r2SCAN+rVV10 run on SrPTe3 in P21/c finished: n(P 3p) per atom summed over filled states = 3.2, centre of gravity of the occupied P 3p states with respect to the top of the valence band = -5.42 eV, n(Te 5s) per atom summed over filled states = 1.9, centre of gravity of the occupied Te 5s states with respect to the top of the valence band = -10.27 eV, n(Te 5p) per atom summed over filled states = 4.6, centre of gravity of the occupied Te 5p states with respect to the top of the valence band = -1.79 eV
r2SCAN+U run on GeV2O4F2 in Pnma finished: n(Ge 4s) per atom summed over filled states = 0.5, centre of gravity of the occupied Ge 4s states with respect to the top of the valence band = -8.91 eV, n(Ge 4p) per atom summed over filled states = 0.9, centre of gravity of the occupied Ge 4p states with respect to the top of the valence band = -5.93 eV, n(V 3d) per atom summed over filled states = 3.0, centre of gravity of the occupied V 3d states with respect to the top of the valence band = -2.35 eV
r2SCAN run on CuScSnTe2Se in Cmcm finished: n(Cu 3d) per atom summed over filled states = 9.8, centre of gravity of the occupied Cu 3d states with respect to the top of the valence band = -2.31 eV, n(Sc 3d) per atom summed over filled states = 1.7, centre of gravity of the occupied Sc 3d states with respect to the top of the valence band = -2.42 eV, n(Sn 5s) per atom summed over filled states = 1.9, centre of gravity of the occupied Sn 5s states with respect to the top of the valence band = -6.26 eV
r2SCAN+rVV10 run on C2H4O6P2Sn2 in P21/c finished: n(Sn 5s) per atom summed over filled states = 1.7, centre of gravity of the occupied Sn 5s states with respect to the top of the valence band = -3.32 eV, n(Sn 5p) per atom summed over filled states = 1.1, centre of gravity of the occupied Sn 5p states with respect to the top of the valence band = -3.21 eV, n(H 1s) per atom summed over filled states = 0.7, centre of gravity of the occupied H 1s states with respect to the top of the valence band = -5.57 eV
r2SCAN+rVV10 run on BiSn2In in P4/mmm finished: n(In 5s) per atom summed over filled states = 1.4, normalized first moment of the occupied In 5s projected density of states about EF = -4.57 eV, n(In 5p) per atom summed over filled states = 1.7, normalized first moment of the occupied In 5p projected density of states about EF = -4.18 eV, n(Sn 5s) per atom summed over filled states = 1.7, normalized first moment of the occupied Sn 5s projected density of states about EF = -6.56 eV
r2SCAN run on La2CuAl2 in C2/m finished: n(Al 3p) per atom summed over filled states = 2.2, normalized first moment of the occupied Al 3p projected density of states about EF = -1.88 eV
r2SCAN run on Sn3IrSr3 in C2/m finished: n(Ir 5d) per atom summed over filled states = 8.4, normalized first moment of the occupied Ir 5d projected density of states about EF = -2.17 eV, n(Sn 5s) per atom summed over filled states = 1.6, normalized first moment of the occupied Sn 5s projected density of states about EF = -7.31 eV, n(Sn 5p) per atom summed over filled states = 3.4, normalized first moment of the occupied Sn 5p projected density of states about EF = -2.08 eV
r2SCAN+U run on FeMgTeO6 in P312 finished: n(O 2p) per atom summed over filled states = 5.0, centre of gravity of the occupied O 2p states with respect to the top of the valence band = -2.88 eV
r2SCAN run on Ga9Co3Gd2 in Cmcm finished: n(Gd 5d) per atom summed over filled states = 2.5, normalized first moment of the occupied Gd 5d projected density of states about EF = -2.77 eV, n(Gd 4f) per atom summed over filled states = 7.0, normalized first moment of the occupied Gd 4f projected density of states about EF = -5.04 eV, n(Co 3d) per atom summed over filled states = 8.0, normalized first moment of the occupied Co 3d projected density of states about EF = -1.44 eV
r2SCAN+rVV10 run on TcAg3I2Cl6 in C2/m finished: n(Cl 3p) per atom summed over filled states = 5.4, normalized first moment of the occupied Cl 3p projected density of states about EF = -3.22 eV
r2SCAN+rVV10 run on C20H28Br2N8 in P-1 finished: n(C 2p) per atom summed over filled states = 2.9, centre of gravity of the occupied C 2p states with respect to the top of the valence band = -4.88 eV, n(H 1s) per atom summed over filled states = 0.7, centre of gravity of the occupied H 1s states with respect to the top of the valence band = -5.26 eV, n(N 2p) per atom summed over filled states = 3.1, centre of gravity of the occupied N 2p states with respect to the top of the valence band = -4.45 eV
r2SCAN run on Zn3V4Ti2N3 in C2/c finished: n(Ti 3d) per atom summed over filled states = 2.8, normalized first moment of the occupied Ti 3d projected density of states about EF = -2.26 eV, n(V 3d) per atom summed over filled states = 3.9, normalized first moment of the occupied V 3d projected density of states about EF = -2.49 eV, n(Zn 3d) per atom summed over filled states = 9.9, normalized first moment of the occupied Zn 3d projected density of states about EF = -7.30 eV
r2SCAN run on AcScP2O8 in P-3m1 finished: n(Sc 3d) per atom summed over filled states = 1.1, centre of gravity of the occupied Sc 3d states with respect to the top of the valence band = -3.80 eV, n(Ac 6d) per atom summed over filled states = 1.0, centre of gravity of the occupied Ac 6d states with respect to the top of the valence band = -2.96 eV, n(Ac 5f) per atom summed over filled states = 0.4, centre of gravity of the occupied Ac 5f states with respect to the top of the valence band = -2.49 eV
r2SCAN run on AuLaN in P4/nmm finished: n(N 2p) per atom summed over filled states = 3.9, normalized first moment of the occupied N 2p projected density of states about EF = -1.87 eV
r2SCAN run on InZnCo in Pmmm finished: n(Co 3d) per atom summed over filled states = 8.0, normalized first moment of the occupied Co 3d projected density of states about EF = -1.57 eV, n(Zn 3d) per atom summed over filled states = 10, normalized first moment of the occupied Zn 3d projected density of states about EF = -6.91 eV, n(In 5s) per atom summed over filled states = 1.2, normalized first moment of the occupied In 5s projected density of states about EF = -5.98 eV
r2SCAN+rVV10 run on DyPbTlBr6 in P-31c finished: n(Dy 5d) per atom summed over filled states = 1.7, n(Br 4p) per atom summed over filled states = 5.4, centre of gravity of the occupied Br 4p states with respect to the top of the valence band = -1.85 eV